DFT results

Cd₂MgSeTe₂ (space group P3m1) by DFT (LDA) -> mean atomic volume 31.1 A^3/atom
AlCa₃O (space group Pm3̄m), +0.5% strain applied along the [110] axis by SOGGA (remark: doubtful: the k-mesh, or the interpolation on it, may be too coarse) -> mean atomic volume 22.0 A^3/atom
In₂GaZnAu₄Ba₂ (space group C222) by r²SCAN+SOC -> mean atomic volume 24.5 A^3/atom
Ni₂PdCo (space group P4/mmm) by PET-OMat-S (machine-learned potential) -> mean atomic volume 12.0 A^3/atom